RPBE on r2SCAN geometries predicts that vacancy-mediated migration of lithium in RuSi in Pm$\bar{3}$m (substitutional on the Ru site, paired with V_Ru) (remark: the same calculation in r2SCAN missed its lab check; an upper bound; sensitive to the numerical settings) has an activation energy of diffusion at a fixed vacancy concentration of 3.33 eV.

r2SCAN gives vacancy-mediated migration of antimony in TiSi$_{2}$ in Fddd (substituting for Si, as a complex with a vacant Si site, axes ordered a < b < c) (remark: this method missed its lab check) an activation energy of diffusion at a fixed vacancy concentration of 0.43 eV.

RPBE on r2SCAN geometries gives vacancy-mediated migration of potassium in IrAl in Pm$\bar{3}$m (substitutional on the Ir site, paired with V_Ir) (remark: the same calculation in r2SCAN missed its lab check; an upper bound) an activation energy of diffusion at a fixed vacancy concentration of 4.11 eV.

RPBE on r2SCAN geometries gives vacancy-mediated migration of gallium in ZrN in Fm$\bar{3}$m (substitutional on the N site, paired with V_N) (remark: the same calculation in r2SCAN missed its lab check) an activation energy of diffusion at a fixed vacancy concentration of 2.81 eV.

PBEsol on r2SCAN geometries predicts that Sc migration by the vacancy mechanism in ZrB2 in P6/mmm (on Zr's site, paired with a vacancy of Zr) (remark: the same calculation in r2SCAN missed its lab check; may not be converged with the cell's size) has an activation energy of diffusion at a fixed vacancy concentration of 6.20 eV.

optB86b-vdW on r2SCAN geometries gives vacancy-mediated migration of beryllium in Ti$_{2}$AlN in P6$_{3}$/mmc (substitutional on the Al site, paired with V_Al) (remark: the same calculation in r2SCAN missed its lab check) an activation energy of diffusion at a fixed vacancy concentration of 0.79 eV.

r2SCAN gives vacancy-mediated migration of sodium in Nb$_{2}$N in P$\bar{3}$1m (substitutional on the Nb site, paired with V_Nb) (remark: this method missed its lab check) an activation energy of diffusion at a fixed vacancy concentration of 3.25 eV.

r2SCAN gives vacancy-mediated migration of cadmium in Mo$_{2}$C in Pbcn (substituting for Mo, with an Mo vacancy partner, cell setting a < c < b) (remark: this method missed its lab check) an activation energy of diffusion at a fixed vacancy concentration of 2.52 eV.